LAK on r²SCAN geometries run on amorphous InGaZnO4, O atom (bonded to 1 In and 3 Zn; 3.53 Å from the defect) at an O vacancy holding one H (charge -1; as H on metal; the missing O was bonded to 3 In and 1 Zn; nearest metals Zn at 1.6 Å, In at 2.0 Å, In at 2.3 Å, In at 2.5 Å and Ga at 3.6 Å) (remark: such values missed their lab check; a learned potential made the glass; metals trap two of the electrons, and in HSE06 such forms are almost never as stable as charge +1) finished: oxygen-17 quadrupolar coupling C_Q = 2.79 MHz
r2SCAN meta-GGA run on amorphous In-Ga-Zn oxide (In:Ga:Zn = 4:2:3), O atom (bonded to 3 In and 1 Zn; 3.31 Å from the defect) at an O vacancy holding one H (charge +1; as H on metal; the missing O was bonded to 1 In, 1 Ga and 2 Zn; nearest metals Zn at 1.8 Å, Zn at 2.1 Å, In at 2.5 Å, Ga at 2.9 Å and Zn at 3.4 Å) (remark: such values missed their lab check; a learned potential made the glass; the sign means little, as η is near 1) finished: oxygen-17 quadrupolar coupling C_Q = -2.02 MHz, ηQ = 0.91
r2SCAN meta-GGA run on amorphous In-Ga-Zn oxide (In:Ga:Zn = 1:3:6), O atom (bonded to 1 Ga and 2 Zn; to 1 Ga and 3 Zn without the defect; 3.91 Å from the defect) at interstitial H (charge +1; as a hydroxyl; nearest metals Ga at 2.4 Å, In at 2.6 Å, In at 2.6 Å, Zn at 2.7 Å and Zn at 2.9 Å) (remark: such values missed their lab check; a learned potential made the glass) finished: oxygen-17 quadrupolar coupling C_Q = 4.97 MHz, ηQ = 0.41
LAK on r²SCAN geometries run on amorphous indium gallium zinc oxide with an atomic ratio of In:Ga:Zn = 2:1:1, O atom (bonded to 2 In and 2 Ga; 3.49 Å from the defect) at interstitial H (charge +1; as a hydroxyl; nearest metals Zn at 2.3 Å, Zn at 2.3 Å, In at 2.6 Å, Ga at 2.8 Å and In at 3.0 Å) (remark: such values missed their lab check; a learned potential made the glass) finished: oxygen-17 quadrupolar coupling C_Q = -2.88 MHz
HSE06 on r²SCAN geometries run on amorphous indium gallium zinc oxide with an atomic ratio of In:Ga:Zn = 10:1:1, O atom (bonded to 3 In at 2.02 to 2.09 Å), no defects, quench #4 (remark: such values missed their lab check; a learned potential made the glass) finished: oxygen-17 quadrupolar coupling C_Q = 5.09 MHz
HSE06 on r²SCAN geometries run on amorphous In-Ga-Zn oxide (In:Ga:Zn = 2:2:1), O atom (bonded to 2 Ga and 1 Zn; 2.90 Å from the defect) at interstitial H (charge +1; as a hydroxyl; nearest metals Ga at 2.2 Å, Ga at 2.5 Å, Ga at 2.7 Å, In at 2.8 Å and Ga at 3.3 Å) (remark: such values missed their lab check; a learned potential made the glass) finished: oxygen-17 quadrupolar coupling C_Q = 5.76 MHz
HSE06 on r²SCAN geometries run on amorphous In-Ga-Zn oxide (In:Ga:Zn = 1:3:2), O atom (bonded to 1 In, 2 Ga and 1 Zn; 3.67 Å from the defect) at an O vacancy (charge +2; the missing O was bonded to 2 In, 1 Ga and 1 Zn; nearest metals In at 2.1 Å, Ga at 2.2 Å, Zn at 2.5 Å, Zn at 3.6 Å and In at 3.6 Å) (remark: such values missed their lab check; a learned potential made the glass) finished: oxygen-17 quadrupolar coupling C_Q = 2.69 MHz
LAK on r²SCAN geometries run on amorphous Ga2O3, O atom (bonded to 3 Ga at 1.84 to 1.97 Å), no defects, quench #3 (remark: such values missed their lab check; a learned potential made the glass) finished: oxygen-17 quadrupolar coupling C_Q = 5.18 MHz
LAK on r²SCAN geometries run on amorphous indium gallium zinc oxide with an atomic ratio of In:Ga:Zn = 1:1:4, O atom (bonded to 2 In and 2 Zn; 3.37 Å from the defect) at an O vacancy holding two H (charge +2; as one H on metal and a hydroxyl; the missing O was bonded to 4 Zn; nearest metals Zn at 2.0 Å, Zn at 2.3 Å, Zn at 2.3 Å, Zn at 2.3 Å and Zn at 3.5 Å) (remark: such values missed their lab check; a learned potential made the glass) finished: oxygen-17 quadrupolar coupling C_Q = -1.99 MHz
HSE06 on r²SCAN geometries run on a-In-Zn-O (cation ratio In:Zn = 1:3), O atom (bonded to 1 In and 3 Zn; 3.58 Å from the defect) at an O vacancy holding one H (charge -1; as H on metal; the missing O was bonded to 3 In and 1 Zn; nearest metals In at 1.7 Å, Zn at 2.0 Å, Zn at 2.2 Å, Zn at 2.7 Å and Zn at 3.0 Å) (remark: such values missed their lab check; a learned potential made the glass; it may ionize in a larger cell; metals trap two of the electrons, and in HSE06 such forms are almost never as stable as charge +1; the sign means little, as η is near 1) finished: oxygen-17 quadrupolar coupling C_Q = 4.42 MHz
HSE06 on r²SCAN geometries run on a-In-Ga-O (cation ratio In:Ga = 2:1), O atom (bonded to 2 In and 2 Ga; 2.58 Å from the defect) at interstitial H (charge -1; as a hydroxyl; nearest metals Ga at 2.4 Å, In at 2.4 Å, Ga at 2.4 Å, In at 2.7 Å and Ga at 2.7 Å) (remark: such values missed their lab check; a learned potential made the glass; the structure isn't a minimum in HSE06; metals trap two of the electrons, and in HSE06 such forms are almost never as stable as charge +1) finished: oxygen-17 quadrupolar coupling C_Q = -3.43 MHz
HSE06 on r²SCAN geometries run on a-Ga-Zn-O (cation ratio Ga:Zn = 1:5), O atom (bonded to 4 Zn; 3.08 Å from the defect) at an O vacancy holding two H (charge 0; as two H on metals; the missing O was bonded to 4 Zn; nearest metals Zn at 1.7 Å, Zn at 1.8 Å, Zn at 2.8 Å, Zn at 2.9 Å and Zn at 3.7 Å) (remark: such values missed their lab check; a learned potential made the glass) finished: oxygen-17 quadrupolar coupling C_Q = -2.04 MHz
LAK on r²SCAN geometries run on amorphous Ga-Zn oxide (Ga:Zn = 2:1), O atom (bonded to 1 Ga and 2 Zn; 3.49 Å from the defect) at interstitial H (charge -1; as a hydroxyl; nearest metals Ga at 2.5 Å, Ga at 2.5 Å, Zn at 2.9 Å, Ga at 3.0 Å and Ga at 3.2 Å) (remark: such values missed their lab check; a learned potential made the glass; metals trap two of the electrons, and in HSE06 such forms are almost never as stable as charge +1; includes a lasting rearrangement of the glass; the sign means little, as η is near 1) finished: oxygen-17 quadrupolar coupling C_Q = 4.08 MHz
r2SCAN meta-GGA run on amorphous indium gallium zinc oxide with an atomic ratio of In:Ga:Zn = 4:1:1, O atom (bonded to 3 In at 2.03 to 2.13 Å), no defects, quench #1 (remark: such values missed their lab check; a learned potential made the glass) finished: oxygen-17 quadrupolar coupling C_Q = 4.47 MHz, ηQ = 0.55
HSE06 on r²SCAN geometries run on amorphous In2O3, O atom (bonded to 4 In; 3.90 Å from the defect) at an O vacancy holding two H (charge 0; as two H on metals; the missing O was bonded to 4 In; nearest metals In at 1.8 Å, In at 2.4 Å, In at 2.5 Å, In at 3.1 Å and In at 3.7 Å) (remark: such values missed their lab check; a learned potential made the glass) finished: oxygen-17 quadrupolar coupling C_Q = -2.71 MHz
LAK on r²SCAN geometries run on a-In-Ga-O (cation ratio In:Ga = 1:2), O atom (bonded to 1 In and 2 Ga; 2.92 Å from the defect) at an O vacancy holding one H (charge -1; as H on metal; the missing O was bonded to 4 Ga; nearest metals Ga at 1.7 Å, Ga at 2.0 Å, Ga at 2.2 Å, Ga at 2.2 Å and Ga at 3.3 Å) (remark: such values missed their lab check; a learned potential made the glass; it may ionize in a larger cell; metals trap two of the electrons, and in HSE06 such forms are almost never as stable as charge +1) finished: oxygen-17 quadrupolar coupling C_Q = 4.87 MHz